Q: What does HSE06 ΔSCF on r²SCAN+rVV10 geometries give for a surface As atom (bonded to 2 Ga and In, and to Hf of the adsorbate; 0.5 Å below the adsorbate-free surface's top heavy atom) beside intact adsorbed HfCl4 on clean In0.5Ga0.5As(110) slab (0.69 nm⁻² coverage) (remark: its lab check passed, but had no case like this; the alloy is an ordered stand-in)?
A: The As 3d5/2 chemical shift referenced to the substrate's own As 3d5/2 line is 0.28 eV.

Q: What does r²SCAN ΔSCF on r²SCAN+rVV10 geometries give for a surface As atom (bonded to H and 3 Ga; 0.6 Å below the adsorbate-free surface's top heavy atom) beside the adsorbed product of the step N2H4 → NHNH2* + H* (N2H4 dissociates at a bond to H) on clean GaAs(110) slab (0.74 nm⁻² coverage) (remark: its lab check passed, but had no case like this; the product may have lower forms)?
A: The As 3d5/2 chemical shift referenced to the substrate's own As 3d5/2 line is 0.50 eV, the initial-state component of the As 3d5/2 binding energy shift with respect to the substrate line is 0.02 eV and the relaxation contribution to the As 3d5/2 chemical shift with respect to the substrate peak is 0.48 eV.